Simulation summary

ZnCdGe2P2As2 in C2 by DFT-PBEsol → theoretical band-gap energy 0.45 eV
Sc9Al3O2 in P-3m1, [11-20] axis strained uniaxially by -2.4% by MACE-MPA-0 (machine-learned potential) → strain energy 4.481 meV/atom, uniaxial normal stress (compression negative) -3.288 GPa
CoWAs2 in P63/mmc by PET-OMat-S (machine-learned potential) → average volume per atom 15.2 Å^3/atom
GaAlBAs2P in P1, P1-type order, 50% pairs of dissimilar atoms by PET-OMat-S+D3(BJ) (machine-learned potential) → average volume per atom 18.6 Å^3/atom
Cd4ZnS4Te in Imm2 by DFT-PBEsol → average volume per atom 25.3 Å^3/atom
V4C3O in R-3m by DFT-r2SCAN → mass density 5.881 g/cc, average nearest-neighbor distance 2.043 Å, cell length a 2.921 Å, unit cell dimension c 29.32 Å, ⟨d⟩ from the V site to its 6 NNs 2.086 Å
Ne in Fm-3m, 4.5 GPa by optB86b-vdW → average volume per atom 13.1 Å^3/atom
CuAuInAlTe4 in I-4, biaxially strained by +1.6% in the (110) plane by HISS → theoretical minimum direct band gap 1.031 eV, strain energy 4.673 meV/atom, avg. in-plane stress (+ = tension) 1.547 GPa